Computed values

ordered GaTe0.75S0.25 in P3m1 | PBE+D3 | elastic stiffness c13: 10.61 GPa | elastic stiffness c33: 32.25 GPa | elastic stiffness c44: 8.04 GPa | Poisson's ratio (Voigt–Reuss–Hill average): 0.259
TiTaRu2 in P4/mmm | PBEsol | elastic stiffness c13: 227.7 GPa | elastic stiffness c33: 316.0 GPa | elastic stiffness c44: 94.39 GPa | Poisson's ratio (Voigt–Reuss–Hill average): 0.358 | polycrystalline P-wave velocity: 5.433 km/s | transverse elastic wave velocity in the polycrystal: 2.554 km/s
CdBe3SSe3 in R3m | PBEsol | elastic stiffness c13: 47.23 GPa | elastic stiffness c33: 134.9 GPa | elastic stiffness c44: 32.39 GPa | Poisson's ratio (Voigt–Reuss–Hill average): 0.292 | polycrystalline P-wave velocity: 5.187 km/s | transverse elastic wave velocity in the polycrystal: 2.811 km/s
PtTe2 in P-3m1 | vdW-DF-C09 | elastic stiffness c13: 43.74 GPa | elastic stiffness c33: 55.08 GPa | elastic stiffness c44: 30.29 GPa | Poisson's ratio (Voigt–Reuss–Hill average): 0.289
Zr2CO in P4/mmm | PBEsol | elastic stiffness c13: 87.95 GPa | elastic stiffness c33: 544.1 GPa | elastic stiffness c44: 105.9 GPa | Poisson's ratio (Voigt–Reuss–Hill average): 0.254 | polycrystalline P-wave velocity: 7.689 km/s | transverse elastic wave velocity in the polycrystal: 4.418 km/s
Zn3STe2 in P3m1 | PBEsol | elastic stiffness c13: 33.57 GPa | elastic stiffness c33: 106.3 GPa | elastic stiffness c44: 22.29 GPa | Poisson's ratio (Voigt–Reuss–Hill average): 0.302 | polycrystalline P-wave velocity: 4.099 km/s | transverse elastic wave velocity in the polycrystal: 2.184 km/s
sodium thorium fluoride Na2ThF6 in P-62m | r2SCAN | elastic stiffness c13: 35.85 GPa | elastic stiffness c33: 158.6 GPa | elastic stiffness c44: 27.89 GPa | Poisson's ratio (Voigt–Reuss–Hill average): 0.315 | polycrystalline P-wave velocity: 4.100 km/s | transverse elastic wave velocity in the polycrystal: 2.131 km/s
indium aluminum phosphide InAl2P3 in P3m1 | PBE | elastic stiffness c13: 38.00 GPa | elastic stiffness c33: 148.4 GPa | elastic stiffness c44: 35.94 GPa | Poisson's ratio (Voigt–Reuss–Hill average): 0.265 | Vickers hardness predicted by an empirical model: 6.205 GPa | polycrystalline P-wave velocity: 6.345 km/s
ordered AlSe0.5S0.5 in P-6m2 | PBE+D4 | elastic stiffness c13: 10.26 GPa | elastic stiffness c33: 38.05 GPa | elastic stiffness c44: 9.63 GPa
Ga7P4As3 in R3 | PBEsol | elastic stiffness c13: 36.82 GPa | elastic stiffness c33: 160.8 GPa | elastic stiffness c44: 43.39 GPa | Poisson's ratio (Voigt–Reuss–Hill average): 0.242 | Vickers hardness predicted by an empirical model: 7.363 GPa | polycrystalline P-wave velocity: 5.522 km/s
ZrPI in P3m1 | LDA | elastic stiffness c13: 9.15 GPa | elastic stiffness c33: 52.87 GPa | elastic stiffness c44: 15.35 GPa | Poisson's ratio (Voigt–Reuss–Hill average): 0.208
LiMgH2 in P4/mmm, at 10 GPa | r²SCAN+D3(BJ) | elastic stiffness c13: 30.67 GPa | elastic stiffness c33: 108.7 GPa | elastic stiffness c44: 14.32 GPa | Poisson's ratio (Voigt–Reuss–Hill average): 0.322 | polycrystalline P-wave velocity: 8.544 km/s | transverse elastic wave velocity in the polycrystal: 4.379 km/s
VTiCN in P4/mmm | PBEsol | elastic stiffness c13: 135.2 GPa | elastic stiffness c33: 696.6 GPa | elastic stiffness c44: 196.5 GPa | Poisson's ratio (Voigt–Reuss–Hill average): 0.222 | polycrystalline P-wave velocity: 10.12 km/s | transverse elastic wave velocity in the polycrystal: 6.050 km/s
AlB2-type magnesium diboride | PBEsol | elastic stiffness c13: 34.53 GPa | elastic stiffness c33: 272.8 GPa | elastic stiffness c44: 78.43 GPa
HfTaSi2 in P4/mmm | PBEsol | elastic stiffness c13: 41.09 GPa | elastic stiffness c33: 367.6 GPa | elastic stiffness c44: 26.88 GPa | Poisson's ratio (Voigt–Reuss–Hill average): 0.323 | polycrystalline P-wave velocity: 4.808 km/s | transverse elastic wave velocity in the polycrystal: 2.459 km/s
HgMg2S2Se in P3m1 | LDA | elastic stiffness c13: 38.95 GPa | elastic stiffness c33: 79.66 GPa | elastic stiffness c44: 14.06 GPa